Calculated properties

At the transition-state theory on r2SCAN+rVV10 level, the reaction HfCl4 → HfCl3* + Cl* at a full inhibitor layer of butanethiol (bound by BuSH + OH* → C4H9S* + H2O; 5.7 per nm²), less one molecule per cell, on wurtzite-type CoO(0001) surface with a bridging OH coverage of 5.7 nm⁻² (model of the native oxide of Co) (in-plane cell area 1.40 nm², pressure of the gas 10 Pa) (remark: not checked against measurements; from a constrained structure, not a true saddle; in the adsorbed product the ligand only bridges to the surface; other bonds change too; the top may be a constrained point on the way into the layer; with estimated vibrations) shows a log10 of the net rate per site in s⁻¹, ignoring competing reactions (150 °C) of -7.4, a log10 of the net rate per site in s⁻¹, ignoring competing reactions (250 °C) of -6.1 and a log10 of the net rate per site in s⁻¹, ignoring competing reactions (350 °C) of -5.2.

At the r2SCAN+rVV10//rev-vdW-DF2 level, HMe-amd adsorbed on Co/Si-terminated CoSi(100) (HMe-amd: N,N'-dimethylacetamidine) (remark: the same calculation in rev-vdW-DF2 missed its lab check on binding energies; the slab's lower magnetic state isn't used) shows a harmonic free energy of adsorption at 10 Pa (200 °C) of -0.62 eV, a harmonic free energy of adsorption at 10 Pa (300 °C) of -0.31 eV and a harmonic free energy of adsorption at 10 Pa (400 °C) of 0.00 eV.

According to HSE, Be on Ga's site in ZnInGaO4 in R3m (remark: not checked against measurements) has a zero phonon line (electron capture at charge 0) of 1.74 eV, a relaxation energy (electron capture at charge 0) of 1.11 eV, a mean phonon energy (electron capture at charge 0) of 50 meV, a lower bound on the Huang Rhys factor (electron capture at charge 0) of 22.3 and a classical barrier to nonradiative capture (electron capture at charge 0) of 0.09 eV.

At the DD-r2SCAN level, a B interstitial in cubic BN (boron nitride) in F4̄3m, No. 216 (charge-state-specific ground-state geometry) (remark: not checked against measurements) shows an isotropic principal value of the elastic dipole (positive if it expands the crystal) (charge +3, Fermi level at the valence band top) of 20.2 eV.

At the DD-PBE0 on HSE06 geometries level, Au replacing Hf in m-hafnium dioxide (charge +2, spin 1/2, about C1 symmetry, nucleus: O with 3 Hf at 2.15 to 2.20 Å, with the most spin) shows an isotropic ¹⁷O hyperfine coupling a of -46.3 MHz, an axial ¹⁷O hyperfine coupling b (A∥ = a + 2b) of -118 MHz, a quadrupole coupling eQVzz/h of ¹⁷O of -12.7 MHz and a net spin on the atom (in its Voronoi cell) of 0.763 electrons.

According to transition-state theory with Eckart tunneling on PW6B95-D3(BJ)//ωB97X-D3(BJ), the gas-phase silylation Rh(CH2CHCH2)3 + SiH4 → Rh(CH2CHCH2)2(SiH3) + CH3CHCH2 (remark: not checked against measurements; part of the path wasn't followed, so the barrier may be higher) has a log10 of the rate constant in cm³ molecule⁻¹ s⁻¹ (100 °C, high-pressure limit) of -21.9, a log10 of the rate constant in cm³ molecule⁻¹ s⁻¹ (200 °C, high-pressure limit) of -20.1, a log10 of the rate constant in cm³ molecule⁻¹ s⁻¹ (300 °C, high-pressure limit) of -18.9 and a log10 of the rate constant in cm³ molecule⁻¹ s⁻¹ (400 °C, high-pressure limit) of -18.1.

At the RPBE//r2SCAN+rVV10 level, the etch reaction ScF3(s) + 2 HI(g) → ScFI2(g) + 2 HF(g) of bulk ScF3 in Pm-3m (remark: only r2SCAN+rVV10 has a lab check's verdict) shows an overall reaction energy per atom removed of 2.95 eV.

According to HSE, H interstitial near the amorphous HfO₂/amorphous In₃GaZn₂O₈ interface (distance to interface 1 = 6.3 Å, in a-In₃GaZn₂O₈, CN(O) = 1 at q = +1, CN(In) = 2 at q = -1) (remark: one site in one model; a metastable level; its depth differs with its charge; this method missed its lab check; includes rebonding) has a vertical level above valence band of amorphous In3GaZn2O8 (charge 0 to -1) of 3.12 eV, a relaxation energy after the vertical transition (charge 0 to -1) of 1.87 eV, a vertical level above valence band of amorphous In3GaZn2O8 (charge -1 to 0) of 0.01 eV, a relaxation energy after the vertical transition (charge -1 to 0) of 1.23 eV and a mass-weighted displacement ΔQ between the charge states (0/-1) of 14.4 amu^½ Å.